With rigid-ion Morse (force field), we obtain for Mn2ZrTiO6 (#146) (remark: without LO-TO splitting) a highest optical phonon frequency at Γ of 784 cm^-1.

With PET-MAD-S 1.6 (machine-learned potential), we obtain for CuGaPCl (#160) (uniaxial strain ε = +3% along [0001]) (remark: without LO-TO splitting) a highest optical phonon frequency at Γ of 397 cm^-1.